Calculated properties

Task: estimate the ωB97M-V/SMD//B3LYP-D4 with 12 explicit outer waters plus a DLPNO-CCSD(T) correction found without them result for [Zn(HO2)(H2O)5]⁺ = [Zn(HO2)(OH)(H2O)3] + H2O + H⁺ (aqueous) (ligand, in any protonation state: peroxide) (remark: the same calculation in ωB97M-V/SMD missed its lab check; the method's mean absolute error on like measurements is 1.9 log units).
Answer: acidity constant pK_a at 25 °C 8.1

Task: estimate the ωB97M-V/SMD//B3LYP-D4 with no outer waters and a literature proton hydration energy result for the acid–base equilibrium [Fe(NH2OH)(H2O)5]³⁺ ⇌ H⁺ + [Fe(NH2O)(H2O)5]²⁺ in aqueous medium (ligand, in any protonation state: hydroxylamine) (remark: this method missed its lab check; the method's mean absolute error on like measurements is 4.1 log units; a ligand is largely a radical, so the oxidation state is only formal).
Answer: acidity constant pK_a at 25 °C -12.1 and standard Gibbs free energy change for the reaction at 25 °C -69.1 kJ/mol

Task: estimate the PBE0-D3(BJ)/SMD//B3LYP-D4 with 12 explicit outer waters result for the protolytic equilibrium [MoO2(C6H5O2)(OH)(H2O)] ⇌ [MoO2(C6H4O2)(OH)(H2O)]⁻ + H⁺ in aqueous medium (ligand, in any protonation state: catecholate) (remark: the same calculation in ωB97M-V/SMD missed its lab check; the method's mean absolute error on like measurements is 2.2 log units).
Answer: acidity constant pK_a at 25 °C 5.5

Q: What does LC-ωPBE-D3(BJ)/SMD//B3LYP-D4 with no outer waters and a literature proton hydration energy give for the protolytic equilibrium [MoOF(OH)2(H2O)2] ⇌ H⁺ + [MoOF(OH)3]⁻ + H2O in aqueous medium (remark: the same calculation in ωB97M-V/SMD missed its lab check; the method's mean absolute error on like measurements is 4.1 log units)?
A: The acidity constant pK_a at 25 °C is 1.5.

Task: estimate the ωB97M-V/SMD//B3LYP-D4 with no outer waters and a literature proton hydration energy result for the protolytic equilibrium [Ru(C2H5O7P2)(H2O)4] ⇌ [Ru(C2H5O7P2)(OH)(H2O)3]⁻ + H⁺ in aqueous medium (ligand, in any protonation state: 1-hydroxyethane-1,1-diphosphonate) (remark: this method missed its lab check; the method's mean absolute error on like measurements is 4.1 log units).
Answer: acidity constant pK_a at 25 °C 1.4 and standard Gibbs free energy change for the reaction at 25 °C 8.0 kJ/mol

Task: estimate the ωB97M-V/SMD//B3LYP-D4 with 12 explicit outer waters plus a DLPNO-CCSD(T) correction found without them result for the aqueous deprotonation C4H5O5⁻ → C4H4O5²⁻ + H⁺ (ligand, in any protonation state: L-malate) (remark: the method's mean absolute error on like measurements is 1.0 log units).
Answer: acidity constant pK_a at 25 °C 4.0

Q: What does r2SCAN-D4/SMD//B3LYP-D4 with 12 explicit outer waters give for the aqueous equilibrium [Pd(NH3)2(H2O)2]²⁺ ⇌ [Pd(NH3)2(OH)(H2O)]⁺ + H⁺ (remark: the same calculation in ωB97M-V/SMD missed its lab check; the method's mean absolute error on like measurements is 2.6 log units)?
A: The acidity constant pK_a at 25 °C is 1.4.

Q: What does LC-ωPBE-D3(BJ)/SMD//B3LYP-D4 with no outer waters and a literature proton hydration energy give for H⁺ release from C9H7NO forming C9H6NO⁻ in aqueous medium (ligand, in any protonation state: 8-hydroxyquinolinate) (remark: the same calculation in ωB97M-V/SMD missed its lab check; the method's mean absolute error on like measurements is 3.8 log units)?
A: The acidity constant pK_a at 25 °C is 17.2.

Q: What does r2SCAN-D4/SMD//B3LYP-D4 with 12 explicit outer waters give for the loss of H⁺ from [Pd(C6H5N3)(H2O)3]²⁺ to form [Pd(C6H4N3)(H2O)3]⁺ in aqueous solution (ligand, in any protonation state: benzotriazole) (remark: the same calculation in ωB97M-V/SMD missed its lab check; the method's mean absolute error on like measurements is 2.6 log units)?
A: The acidity constant pK_a at 25 °C is 2.4.

Task: estimate the ωB97M-V/C-PCM//B3LYP-D4 with no outer waters and a literature proton hydration energy result for the acid–base equilibrium [V(H2O)6]³⁺ ⇌ H⁺ + [V(OH)(H2O)5]²⁺ in aqueous medium (remark: the same calculation in ωB97M-V/SMD missed its lab check).
Answer: acidity constant pK_a at 25 °C -14.8

Q: What does LC-ωPBE-D3(BJ)/SMD//B3LYP-D4 with no outer waters and a literature proton hydration energy give for [Co(HSO4)(H2O)5]⁺(aq) = [Co(SO4)(H2O)5](aq) + H⁺(aq) (ligand, in any protonation state: sulfate) (remark: the same calculation in ωB97M-V/SMD missed its lab check; the method's mean absolute error on like measurements is 4.1 log units)?
A: The acidity constant pK_a at 25 °C is -1.5.

Task: estimate the ωB97M-V/SMD//B3LYP-D4 with no outer waters and a literature proton hydration energy result for the aqueous equilibrium [Pt(OH)5(H2O)]⁻ ⇌ [Pt(OH)6]²⁻ + H⁺ (remark: this method missed its lab check; the method's mean absolute error on like measurements is 4.1 log units).
Answer: acidity constant pK_a at 25 °C 7.5 and standard Gibbs free energy change for the reaction at 25 °C 42.8 kJ/mol

Task: estimate the ωB97M-V/SMD//B3LYP-D4 with 12 explicit outer waters result for the ionization equilibrium [MoO2Cl2(OH)(H2O)]⁻ ⇌ H⁺ + [MoO3Cl2(H2O)]²⁻ in water (remark: this method missed its lab check; the method's mean absolute error on like measurements is 1.6 log units).
Answer: acidity constant pK_a at 25 °C 1.2 and standard Gibbs free energy change for the reaction at 25 °C 7.0 kJ/mol

Task: estimate the ωB97M-V/C-PCM//B3LYP-D4 with no outer waters and a literature proton hydration energy result for aqueous dissociation ([Sr(NH3)(H2O)8]^2+ = [Sr(NH3)(OH)(H2O)5]^+ + 2 H2O + H^+) (remark: the same calculation in ωB97M-V/SMD missed its lab check).
Answer: acidity constant pK_a at 25 °C 16.7

Q: What does ωB97M-V/SMD//B3LYP-D4 with no outer waters and a literature proton hydration energy give for the dissociation of aqueous C3H8NO2S⁺ into H⁺ and C3H7NO2S (ligand, in any protonation state: L-cysteinate) (remark: this method missed its lab check; the method's mean absolute error on like measurements is 3.0 log units)?
A: The acidity constant pK_a at 25 °C is -0.3 and the standard Gibbs free energy change for the reaction at 25 °C is -1.8 kJ/mol.

Q: What does ωB97M-V/C-PCM//B3LYP-D4 with no outer waters and a literature proton hydration energy give for the addition of H2O to aqueous [Si(C2H3O2)(OH)3] with loss of H⁺ to form [Si(C2H3O2)(OH)4]⁻ (ligand, in any protonation state: acetate) (remark: the same calculation in ωB97M-V/SMD missed its lab check)?
A: The acidity constant pK_a at 25 °C is 8.8.

Q: What does LC-ωPBE-D3(BJ)/SMD//B3LYP-D4 with no outer waters and a literature proton hydration energy give for the protolytic equilibrium [ReO2(O2)(OH)(H2O)] ⇌ H⁺ + [ReO3(O2)]⁻ + H2O in aqueous medium (ligand, in any protonation state: peroxide) (remark: the same calculation in ωB97M-V/SMD missed its lab check; the method's mean absolute error on like measurements is 4.1 log units)?
A: The acidity constant pK_a at 25 °C is -7.4.

Q: What does ωB97M-V/C-PCM//B3LYP-D4 with no outer waters and a literature proton hydration energy give for the loss of H⁺ from [Cd(C3H4N2)(H2O)5]²⁺ to form [Cd(C3H4N2)(OH)(H2O)4]⁺ in aqueous solution (ligand, in any protonation state: imidazole) (remark: the same calculation in ωB97M-V/SMD missed its lab check)?
A: The acidity constant pK_a at 25 °C is 9.2.

Task: estimate the PBE0-D3(BJ)/SMD//B3LYP-D4 with 12 explicit outer waters result for the loss of H⁺ from [Cu(C3H4N2)(H2O)4]²⁺ to form [Cu(C3H4N2)(OH)(H2O)3]⁺ in aqueous solution (ligand, in any protonation state: imidazole) (remark: the same calculation in ωB97M-V/SMD missed its lab check; the method's mean absolute error on like measurements is 2.2 log units).
Answer: acidity constant pK_a at 25 °C 5.5

Q: What does ωB97M-V/C-PCM//B3LYP-D4 with no outer waters and a literature proton hydration energy give for [Cu(H2PO4)(H2O)5]⁺ = [Cu(HPO4)(H2O)4] + H2O + H⁺ (aqueous) (ligand, in any protonation state: phosphate) (remark: the same calculation in ωB97M-V/SMD missed its lab check)?
A: The acidity constant pK_a at 25 °C is 3.0.

Task: estimate the r2SCAN-D4/SMD//B3LYP-D4 with 12 explicit outer waters result for the aqueous equilibrium C5H10NO4⁺ ⇌ C5H9NO4 + H⁺ (ligand, in any protonation state: L-glutamate) (remark: the method's mean absolute error on like measurements is 2.0 log units).
Answer: acidity constant pK_a at 25 °C 0.5

Task: estimate the PBE0-D3(BJ)/SMD//B3LYP-D4 with no outer waters and a literature proton hydration energy result for H⁺ release from C5H9NO2 forming C5H8NO2⁻ in aqueous medium (ligand, in any protonation state: L-prolinate) (remark: the same calculation in ωB97M-V/SMD missed its lab check; the method's mean absolute error on like measurements is 3.8 log units).
Answer: acidity constant pK_a at 25 °C 13.9

Q: What does r2SCAN-D4/SMD//B3LYP-D4 with 12 explicit outer waters give for [Se(OH)3]⁺(aq) = [SeO(OH)2](aq) + H⁺(aq) (remark: the same calculation in ωB97M-V/SMD missed its lab check; the method's mean absolute error on like measurements is 2.6 log units)?
A: The acidity constant pK_a at 25 °C is -2.7.

Task: estimate the PBE0-D3(BJ)/SMD//B3LYP-D4 with no outer waters and a literature proton hydration energy result for the loss of H⁺ from [Co(NH3)2(H2O)4]²⁺ to form [Co(NH3)2(OH)(H2O)3]⁺ in aqueous solution (remark: the same calculation in ωB97M-V/SMD missed its lab check; the method's mean absolute error on like measurements is 4.1 log units).
Answer: acidity constant pK_a at 25 °C 12.3